First-principles data

harmonic transition-state theory on optB88-vdW//rev-vdW-DF2 gives the reaction Pt(CO)* → Pt* + CO* on Si-terminated PtSi(011) (axes b < a < c) precovered with 5.1 Cl per nm² (1.58 nm² cell) (remark: the same calculation in rev-vdW-DF2 missed its lab check on clean surfaces' barriers; the surface itself rearranges) a log10(k_1/s⁻¹), forward step, T = 200 °C of -2.8, a log10(k_1/s⁻¹), forward step, T = 300 °C of -0.2, a log10(k_1/s⁻¹), forward step, T = 400 °C of 1.6 and a base-10 logarithm of the per-site reverse rate constant in s⁻¹ at 300 °C and unit coverages of 12.4. r²SCAN gives Fe on Ga's site next to Sn on Ga's site in wurtzite GaN in P63mc (net spin 5 μB at charge +1 and 4 μB at charge 0, in a metastable form at charge 0) (remark: such barriers missed their lab check, and real ones can be far lower) a classical e⁻ capture barrier (CCD curve crossing, q_initial = +1) of 0.00 eV, a Marcus barrier for electron capture in charge state +1 of 0.01 eV, a classical hole-capture energy barrier from the crossing of the configuration-coordinate curves, initial charge 0 of 1.27 eV and a Marcus barrier for valence-band hole capture by the 0 charge state of 1.37 eV. optB88-vdW//rev-vdW-DF2 gives the reaction HfH(cyclo[CCHCHCHCH])(NH)* → HfH(NH)* + cyclo[CCHCHCHCH]* on Hf/N-terminated HfN(100) (remark: the same calculation in rev-vdW-DF2 missed its lab check; a much lower path may exist) an activation barrier relative to the adsorbed reactant of 2.16 eV. ωB97M-V//ωB97X-D3(BJ) gives the gas-phase formation of MoO(SiHCl2)F3 and HF from MoOF4 and SiH2Cl2 by silylation (remark: not checked against measurements) an enthalpy of reaction at 298 K of 89.2 kJ mol⁻¹, a Gibbs free energy change for the reaction at 100 °C and 1 bar of 91.3 kJ mol⁻¹, a Gibbs free energy change for the reaction at 200 °C and 1 bar of 92.4 kJ mol⁻¹, a Gibbs free energy change for the reaction at 300 °C and 1 bar of 93.4 kJ mol⁻¹ and a Gibbs free energy change for the reaction at 400 °C and 1 bar of 94.4 kJ mol⁻¹. rev-vdW-DF2 gives the band of the bend of SH bonded to Hf (mixed with the bend of OH bonded to Hf and Si; one mode per cell) at the reacting site after the step O-Hf(OMe)3* + H2S → O-Hf(OMe)2(SH)* + MeOH (earlier: Hf(OMe)4 monomer binds at O-H and loses OMe as MeOH) on hydroxylated (101) face of α-cristobalite SiO2 with 4.9 OH nm⁻² present as single silanols (1.6 nm² cell) (remark: such values missed their lab check in r2SCAN+rVV10; the product may have lower forms; less sure, as it couples to atoms that were held) a ν̃_harm of 529 cm-1. rev-vdW-DF2 gives an interstitial hydrogen impurity just beneath the (100) face of molybdenum (1.3 H atoms/nm², most stable site up to 2.15 Å deep) a maximum host-atom displacement Δr_max of 0.28 Å and a host-lattice strain energy of 0.28 eV. r²SCAN gives the point defect Pt(Zr) in monoclinic ZrO2 (net spin 1 μB at charge +1 and 0 μB at charge 0) (remark: the host also self-traps holes; such energies were too low in their lab check) a vertical photoionization energy for hole emission from charge state +1 of 1.12 eV. DD-PBE0 on HSE06 geometries gives the Ta(Hf)–Sc(Hf) center in HfZrO4 in #7 (polar orthorhombic phase, Hf and Zr in alternate (001) planes, charge +1, spin 1/2, about C1 symmetry, nucleus: Zr with 7 O at 2.02 to 2.27 Å, 2.27 Å from the atom with the most spin) a ⁹¹Zr quadrupole coupling constant C_Q of -34.9 MHz and a local spin population from Voronoi analysis of -0.009 electrons. RPBE//r²SCAN+rVV10 predicts that the reaction SnH3* → SnH2* + H* (decomposition of an adsorbed fragment; the group's H moves to a surface Si atom that is three or more bonds from its site, and its Sn atom bonds to a surface Si atom that is two bonds from its site) at the two atoms of one dimer (Si-SnH3 and Si-H) on clean Si(001)-(2×1) apart from the reaction site (2.36 nm² cell) (remark: not checked against measurements) has a ΔE_r to the product at the lowest-energy site found of -1.20 eV. LC-ωPBE-D3(BJ)/SMD//B3LYP-D4 predicts that the Ta–O bond-breaking reaction in the etching of Ta2O5 by aqueous HF2⁻ with NH4⁺, modeled by the TaO(OH)2-OTaO(OH)2 cluster (3 further explicit waters, etchant at 1 mol/L, its parts already together, an alternative to the lowest path found, a path on which the metal first binds the new group) (remark: this method missed its lab check; the vibrations don't confirm a saddle; the metal has fewer neighbors than in many solids, so may react far more easily than its film; the metal may hold too few waters; ωB97M-V's barriers on metals are below measured ones; forms with a further bridge, which can be much lower, were left out) has a ΔG‡(25 °C, largest rise from reactants or any earlier minimum) of 73.3 kJ mol⁻¹. RPBE//r²SCAN+rVV10 predicts that the removal of one surface atom as TiF4(g) on reconstructed clean C54-TiSi2(001) after adsorption of 11.5 F per nm² (1.57 nm² cell) (remark: not checked against measurements; a rebuilt layer, which a real surface needn't reach; an upper bound) has a removal energy at the easiest site found, with any ligands taken from the surface of 1.69 eV. PBEsol at r²SCAN's lattice predicts that the H(i)–Al(Ge) center in quartz-type GeO2 (charge 0, C1 symmetry) has a d(H–O) at the defect of 1.004 Å, a H···A distance (A = nearest acceptor faced by the defect H, here O) of 1.957 Å and a ⟨d(Al–O)⟩ over 3 O neighbors of the defect Al of 1.729 Å. r²SCAN gives the V(O)–Li(Be) center in wurtzite BeO (charge +1) an O Bader charge averaged over 3 atoms located 2.2 Å from the center of the defect of -1.69 e, a Be Bader charge averaged over 2 atoms located 2.5 Å from the center of the defect of 1.70 e, a net Bader charge of one oxygen atom located 2.5 Å from the centre of the defect of -1.73 e, a net Bader charge of one beryllium atom located 2.6 Å from the centre of the defect of 1.71 e, a Be Bader charge averaged over 2 atoms located 2.8 Å from the center of the defect of 1.72 e and an O Bader charge averaged over 2 atoms located 2.8 Å from the center of the defect of -1.73 e. r²SCAN+rVV10 predicts that a short-circuited Ru(0001)/wurtzite Al0.67Sc0.33N(0001)/Ru(0001) capacitor (8 cation planes thick, ordered alloy with zigzag chains of the rarer cation, hcp Ru strained to fit the film, abrupt single-domain model, with 2/3 N added for each outermost cation at its top interface, polarized toward the top interface, planes counted from the interface that the polarization points away from) (remark: not checked against measurements) has a local cation–anion polar displacement normal to the interface at cation plane 1 of 0.51 Å, a local cation–anion polar displacement normal to the interface at cation plane 2 of 0.52 Å, a local cation–anion polar displacement normal to the interface at cation plane 3 of 0.52 Å, a local cation–anion polar displacement normal to the interface at cation plane 4 of 0.53 Å, a local cation–anion polar displacement normal to the interface at cation plane 5 of 0.53 Å and a local cation–anion polar displacement normal to the interface at cation plane 6 of 0.51 Å. PBE0-D3(BJ)//ωB97X-D3(BJ) predicts that the gas-phase dissociative ionization e⁻ + W(CO)5(PMe3) → W(CO)4(PMe3)⁺ + CO + 2 e⁻ (remark: not checked against measurements) has a thermochemical onset at 0 K of 9.40 eV. PBEsol gives Al substituting for Co at the coincidence interface of Si-terminated CoSi2(111) with bcc Ta(110) (one solute atom per 1.22 nm², matched at 5:8 surface cells, rotated by 24.7°, Ta strained by 0.5% and -1.5%) (remark: the same calculation in r2SCAN missed its lab check; an idealized interface, with no sites tried inside the Ta; the conductor would break within itself first) a Rice-Wang change in work of separation per solute atom, solute on the CoSi2 fracture surface (negative if embrittling) of -0.89 eV. r²SCAN-D4/SMD//B3LYP-D4 gives scission of the Si-O bond of SiF-O by HF in aqueous solution, at a corner of the Si6O9 prism cluster (a model of SiO2), on the edge joining its two triangular faces, with H on all other corners (3 further explicit waters, etchant at 1 mol/L, associative path) (remark: this method missed its lab check) a free energy of the pre-reaction complex with respect to the isolated reactants at 25 °C of 24.0 kJ mol⁻¹, a Gibbs free energy of the first transition state (Si-F bond formation and H transfer) relative to the separated reactants at 25 °C of 42.7 kJ mol⁻¹, a G(first intermediate, adduct) − G(separated reactants) at 25 °C of 24.2 kJ mol⁻¹, a free energy of the second transition state (formation of the Si–O bond) relative to the isolated reactants at 25 °C of 46.2 kJ mol⁻¹, a relative free energy at 25 °C of the adduct formed as the second intermediate, with the sum of the isolated reactants set to zero of 43.3 kJ mol⁻¹ and a ΔG(separated reactants → adduct IM3) at 25 °C of 37.6 kJ mol⁻¹. r²SCAN on HSE06 geometries gives the Zn(Al)–Ti(Al) center in AlN (charge -1, spin 1/2, about Cs symmetry, nucleus: Al with 4 N at 1.85 to 1.90 Å, 3.19 Å from the atom with the most spin, mean of 2 alike) a local spin population from Voronoi analysis of 0.005 electrons. RPBE on rescaled r²SCAN geometries predicts that a free-standing 0.43 nm diameter [0001] nanowire of Cu2Al3 in P-3m1 (5 atoms per repeat, as Al3Cu2) has a Fermi-level DOS per atom of 0.743 states/(eV atom). rev-vdW-DF2 gives the reaction (CH3)3CNH2* → CH3C(CH2)(CH3)NH2* + H* on Rh(111) precovered with 1.9 (MeCp) per nm² (1.57 nm² cell) (remark: this method missed its lab check on clean surfaces' barriers) an activation barrier relative to the adsorbed reactant of 0.83 eV. RPBE//rev-vdW-DF2 gives CH3CHOH on acac-precovered Ir(111) (3.1 acac/nm²) (1.61 nm² cell, acac: acetylacetonate) (remark: the same calculation in rev-vdW-DF2 missed its lab check on clean surfaces; the layer rearranges into a higher form than its reference, and a lower one may exist; the layer has a lower arrangement that the search missed; the search may have missed a lower arrangement of the layer) an energy of formation from CH4(g), H2O(g) and H2(g) of 3.65 eV. r²SCAN-D4/SMD//B3LYP-D4 gives attack by H2O2, with retention of its O–O bond, that ruptures the Ga–O bond of a Ga(OH)F(H2O)-OGa(OH)2(H2O) cluster representing Ga2O3 in aqueous medium (3 further explicit waters, etchant at 1 mol/L, a path on which the metal first binds the new group) (remark: this method missed its lab check; includes the metal's uptake of water; the metal may hold too few waters; forms with a further bridge, which can be much lower, were left out) a free energy of the pre-reaction complex with respect to the isolated reactants at 25 °C of -30.2 kJ mol⁻¹, a G_rel of the 1st TS (forming Ga–O bond, 25 °C, zero at separated reactants) of -5.3 kJ mol⁻¹, a Gibbs free energy of the first intermediate (bond intact, new non-water ligand on the metal) relative to the separated reactants at 25 °C of -20.4 kJ mol⁻¹, a ΔG(TS2, 2 H transfers) vs. separated reactants at 25 °C of -6.0 kJ mol⁻¹, a Gibbs energy of the 2nd intermediate with respect to the infinitely separated reactants at 25 °C (bond retained, new group other than water coordinated to the metal) of -27.0 kJ mol⁻¹ and a Gibbs energy of the third activated complex (breaking of the Ga-O bond and transfer of H) minus that of the separated reactants at 25 °C of 5.1 kJ mol⁻¹. collision-limit rate theory on ωB97M-V//ωB97X-D3(BJ) gives the ligand-exchange pathway from TaH2(CH3O)3 + BH3 to TaH3(CH3O)2 + BH2OCH3 in the gas phase (remark: not checked against measurements; no saddle was found, and the real rate may be far lower; the pair may be trapped as a complex) a log10 of an upper limit on the rate constant (cm³ molecule⁻¹ s⁻¹) at 100 °C in the high-pressure limit of -9.2, a log10 of an upper limit on the rate constant (cm³ molecule⁻¹ s⁻¹) at 200 °C in the high-pressure limit of -9.2, a log10 of an upper limit on the rate constant (cm³ molecule⁻¹ s⁻¹) at 300 °C in the high-pressure limit of -9.1 and a log10 of an upper limit on the rate constant (cm³ molecule⁻¹ s⁻¹) at 400 °C in the high-pressure limit of -9.1. HSE06 gives the Si(Hf)–N(O) center in hafnon (HfSiO4) (charge 0, spin 1/2, about Cs symmetry, nucleus: O with 1 Si at 1.59 Å and 1 Hf at 1.99 Å, 2.83 Å from the atom with the most spin, mean of 2 alike) a ¹⁷O A-tensor eigenvalue of smallest magnitude of -0.36 MHz, a ¹⁷O principal hyperfine coupling constant (middle by magnitude) of -0.38 MHz, a ¹⁷O HFC principal value A_ii (greatest in magnitude) of -5.04 MHz and a core contribution to the ¹⁷O Fermi contact term of 0.95 MHz.